hexagonal potassium thallium scandium sulfide (KTlSc₂S₄) in P6̄m2
functional: r²SCAN
Bader volume averaged over K sites: 20.5 Å³
Bader volume averaged over Tl sites: 28.0 Å³
Bader volume averaged over Sc sites: 10.2 Å³
Bader volume averaged over S sites: 29.0 Å³

monoclinic C₆H₂₀I₄N₂O₂Pb in P2₁/c
functional: r²SCAN+rVV10
Bader volume averaged over N sites: 13.2 Å³
Bader volume averaged over H sites: 5.0 Å³
Bader volume averaged over Pb sites: 27.0 Å³
Bader volume averaged over C sites: 7.9 Å³
Bader volume averaged over O sites: 16.1 Å³
Bader volume averaged over I sites: 51.1 Å³

YPd4Au3 in Pmma
functional: r²SCAN
Bader volume averaged over Y sites: 13.3 Å³
Bader volume averaged over Pd sites: 16.8 Å³
Bader volume averaged over Au sites: 18.8 Å³

rhombohedral sodium neptunium oxide (Na₆NpO₆) in R3̄
functional: r²SCAN+U
Bader volume averaged over Na sites: 8.8 Å³
Bader volume averaged over Np sites: 14.2 Å³
Bader volume averaged over O sites: 18.1 Å³

orthorhombic intermetallic La₂MnIr₂ in Immm
functional: r²SCAN
Bader volume averaged over La sites: 21.6 Å³
Bader volume averaged over Mn sites: 16.1 Å³
Bader volume averaged over Ir sites: 25.9 Å³

monoclinic intermetallic La₈Ir₂Pt₃ in C2/m
functional: r²SCAN
Bader volume averaged over La sites: 31.1 Å³
Bader volume averaged over Ir sites: 35.7 Å³
Bader volume averaged over Pt sites: 35.0 Å³

Tl5PaTe5 in C2/m
functional: r²SCAN+rVV10
Bader volume averaged over Tl sites: 36.0 Å³
Bader volume averaged over Pa sites: 23.2 Å³
Bader volume averaged over Te sites: 42.0 Å³

monoclinic Ca₃As₂F in C2/c
functional: r²SCAN
Bader volume averaged over Ca sites: 14.4 Å³
Bader volume averaged over As sites: 41.8 Å³
Bader volume averaged over F sites: 15.0 Å³

Mg6Ag5Bi in Immm
functional: r²SCAN
Bader volume averaged over Mg sites: 6.6 Å³
Bader volume averaged over Ag sites: 31.0 Å³
Bader volume averaged over Bi sites: 38.2 Å³

triclinic C₁₄H₁₉CrNO₂S₂ in P1̄
functional: r²SCAN+rVV10
Bader volume averaged over N sites: 10.3 Å³
Bader volume averaged over H sites: 6.3 Å³
Bader volume averaged over Cr sites: 8.6 Å³
Bader volume averaged over C sites: 9.4 Å³
Bader volume averaged over O sites: 19.0 Å³
Bader volume averaged over S sites: 26.5 Å³

tetragonal intermetallic Ca₂PdSn₈ in P4/mmm
functional: r²SCAN
Bader volume averaged over Ca sites: 14.4 Å³
Bader volume averaged over Pd sites: 20.7 Å³
Bader volume averaged over Sn sites: 29.1 Å³

monoclinic Co₂(TeO₃)Cl₂ in P2₁/m
functional: r²SCAN+U+rVV10
Bader volume averaged over Co sites: 9.7 Å³
Bader volume averaged over Te sites: 19.6 Å³
Bader volume averaged over Cl sites: 27.0 Å³
Bader volume averaged over O sites: 12.8 Å³

tetragonal calcium tin antimonide (Ca₅Sn₂Sb) in I4/mcm
functional: r²SCAN
Bader volume averaged over Ca sites: 17.1 Å³
Bader volume averaged over Sn sites: 48.0 Å³
Bader volume averaged over Sb sites: 60.3 Å³

rhombohedral intermetallic MgAgAu₄Zn₂ in R3̄m
functional: r²SCAN
Bader volume averaged over Mg sites: 5.3 Å³
Bader volume averaged over Ag sites: 15.4 Å³
Bader volume averaged over Au sites: 21.8 Å³
Bader volume averaged over Zn sites: 12.1 Å³

orthorhombic strontium palladium silicide (SrPd₃Si) in Imma
functional: r²SCAN
Bader volume averaged over Sr sites: 19.1 Å³
Bader volume averaged over Pd sites: 22.4 Å³
Bader volume averaged over Si sites: 13.8 Å³

K2HfGe2O7 in C2/c
functional: r²SCAN
Bader volume averaged over K sites: 18.6 Å³
Bader volume averaged over Hf sites: 10.0 Å³
Bader volume averaged over Ge sites: 7.8 Å³
Bader volume averaged over O sites: 15.6 Å³